The (100) surface of Pt2Si (I4/mmm) (11.8 Å film) was studied in GGA-PBEsol, where its electronic DOS in a window of about ±0.2 eV centered on the Fermi energy equals 0.382 states/eV per atom. A (1 1 1)-oriented surface of face-centered cubic palladium (film thickness 20.1 Å) was studied in DFT-LDA, where its electronic DOS in a window of about ±0.2 eV centered on the Fermi energy equals 2.168 states/eV per atom. The Li_i^0 defect in Si2CGe (R3m, no. 160) (32-site supercell) was studied in GFN1-xTB (tight binding), where its electronic DOS in a window of about ±0.4 eV centered on the Fermi energy equals 0.132 states/eV per atom. A neutral N interstitial in rutile-type ZrO2 (P42/mnm) (24-atom cell) was studied in HSE06@PBE (remark: doubtful), where its calculated maximum gap around the Fermi energy equals 3.032 eV. Experimentally, undoped ZrO2 (phase not stated) has a band gap of 5.8 eV. Within HSE06@PBE, a (1 1 0)-oriented surface of alpha-calcium fluoride (film thickness 9.4 Å) is found to have an E_vac − E_CBM of 0.78 eV. Within GGA-PBEsol, a (11-20)-oriented surface of Cd2SeTe (R3m, no. 160) (film thickness 8.9 Å) is found to have a surface energy of 0.27 J/m^2. A neutral Te vacancy in BeGeCTe (I212121) (under +3% of biaxial strain in the (010) plane (on the ordered crystal's own axes), 32-atom cell) was studied in GGA-PBEsol, where its average outward relaxation of the first-neighbor shell around the defect equals -0.205 angstrom and its greatest distance moved by any host atom equals 0.444 angstrom. Within GGA-PBEsol, the Hg_Al defect in InGa2AlSb4 (Pmm2, no. 25) (doped at 1 in 4, biaxially strained by -1.6% in the (001) plane (tetragonal {001})) is found to have an a of 4.333 angstrom, a cell length b of 4.337 angstrom, a unit-cell edge length c of 12.74 angstrom, an average distance from the dopant site to its 4 nearest neighbors of 2.747 angstrom and a lattice volume change on a per-atom basis of 0.845 %. Within GGA-PBEsol, a (0 0 1)-oriented surface of TaW6 (C2/m, no. 12) (film thickness 7.0 Å) is found to have a mean distance to the closest neighbouring atom of 2.620 angstrom, a slab thickness d between the centres of the outermost atoms of 5.611 angstrom and a min. internuclear distance of 2.590 angstrom. Within r²SCAN, the Hf_Nb defect in TaNb2P3 (P-6m2, no. 187) (site fraction 1/8) is found to have an electronic DOS in a window of about ±0.4 eV centered on the Fermi energy of 0.296 states/eV per atom. The Li_Au defect (6-fold site) in Cs4Au7Sn2 (R-3m, no. 166) (site fraction 1/14) was studied in GGA-PBEsol, where its substitution energy equals -0.04 eV. ScInN2 (R-3m) was studied in GGA-PBEsol (remark: without LO-TO splitting), where its top zone-centre optical mode equals 580 cm⁻¹. Within r²SCAN, the Vac_Zr^0 defect in HfZrNbN3 (Imm2, no. 44) (30-site supercell) is found to have an electronic DOS in a window of about ±0.4 eV centered on the Fermi energy of 0.304 states/eV per atom. A (1 0 0)-oriented surface of BaMgSi (P4/nmm, no. 129) (film thickness 6.9 Å) was studied in r²SCAN, where its E_vac − E_CBM equals 3.11 eV. Within GGA-PBEsol, Ca3Ag2AuPSb2 (Pm, no. 6) is found to have an average bond length from Ag to its 4 closest atoms of 2.806 angstrom and an average bond length from Au to its 4 closest atoms of 2.801 angstrom. A (1 0 0)-oriented surface of BiCuSeO (P4/nmm, no. 129) (film thickness 5.8 Å) was studied in GGA-PBEsol, where its surface energy equals 0.62 J/m^2. The (010) surface of Bi2Se3 (Pnma) (6.2 Å film) was studied in GGA-PBEsol, where its surface energy equals 0.44 J/m^2. Within rev-vdW-DF2, ZrHfBr4Cl2 (C2/m, no. 12) is found to have an enthalpy of formation of -1.71 eV atom⁻¹. A (0 1 0)-oriented surface of Ge2SeTe (Cm, no. 8) (film thickness 8.1 Å) was studied in GGA-PBEsol, where its E_vac − E_CBM equals 4.15 eV. Within DFT-LDA, Ti substituting for Al (site 2 of 6) in Al3PAs2 (P3m1) (1 in 18) is found to have an a of 3.944 angstrom, a unit-cell edge length c of 19.39 angstrom, an average distance from the dopant site to its 4 nearest neighbors of 2.455 angstrom and a lattice volume change on a per-atom basis of 0.365 %. Within HSE06@PBE, SnGe2SeTe2 (P3m1, no. 156) is found to have a calculated maximum gap around the Fermi energy of 0.775 eV and a calculated ε(lowest unoccupied) − ε(highest occupied) of 0.775 eV. Within r²SCAN, a (0 0 1)-oriented surface of hydrophilite (calcium chloride) (film thickness 6.2 Å) is found to have a surface energy of 0.49 J/m^2. A (1 0 0)-oriented surface of HfTiGe2Si2 (C2, no. 5) (film thickness 8.8 Å) was studied in GGA-PBEsol, where its electronic DOS in a window of about ±0.2 eV centered on the Fermi energy equals 0.492 states/eV per atom. Within r²SCAN, a sheet of P is found to have an E_vac − E_CBM of 4.24 eV.